Simulation summary

pristine surface of amorphous Al2O3, surface Al atom (bonded to 3 O, and to O of the adsorbate; 0.2 Å below the adsorbate-free surface's top heavy atom) beside intact adsorbed EtOH, θ = 0.90 nm⁻² | HSE06 ΔSCF on r2SCAN+rVV10 geometries (remark: one small patch, and a learned potential made the glass; its calibration, in a metal, may not carry over; at best metastable, as a reacted form is lower) | Al 2p3/2 core-level binding energy (CLBE, from the surface's pre-adsorption vacuum level, aligned to one measured peak) 79.47 eV